{"formula": "the aqueous cleavage of the B-O bond of BF2-OSi(OH)3 (a cluster model of borosilicate glass) by H3PO4", "case": "3 further explicit waters, etchant at 1 mol/L, associative path", "xc": "PBE0-D3(BJ)/SMD//B3LYP-D4", "remark": "this method missed its lab check; rough, as its top isn't a saddle", "log10 of the per-bond transition state theory rate in s⁻¹ at 25 °C in 1 M etchant": -0.1}